Calculated properties

- Cu1 Mg1 Si2 Sr1 Zn1 (C2/m, monoclinic): PET-OMat-S (machine-learned potential) polycrystalline shear modulus in the Voigt-Reuss-Hill approximation 33.99 GPa, modulus of elasticity (Hill average) 86.25 GPa, Γ-point frequency of the computational cell's topmost phonon branch 298.2 cm-1, ΔE_mix vs. P-3m1 SrMgZn2Si2 and P-3m1 SrMgCu2Si2 0.909 meV atom⁻¹, Hill-averaged Poisson ratio 0.269, longitudinal sound velocity vl (polycrystalline) 5.023 km/s